Computed values

shorted capacitor of wurtzite Al0.67Sc0.33N (0001) on Mo(110) and under Ti-ended TiN(111), 8 cation planes thick, ordered alloy with zigzag chains of the rarer cation, bcc Mo and rock-salt TiN strained to fit the film, abrupt single-domain model, polarized away from the top interface
functional: PBEsol on r2SCAN+rVV10 geometries
remark: the same calculation in HSE06 missed its lab check; the top electrode is strained by up to 5.6%
electron barrier (interface that the polarization points away from): 0.51 eV
electron barrier (interface that the polarization points toward): 1.19 eV
hole barrier (interface that the polarization points away from): 2.36 eV
hole barrier (interface that the polarization points toward): 1.68 eV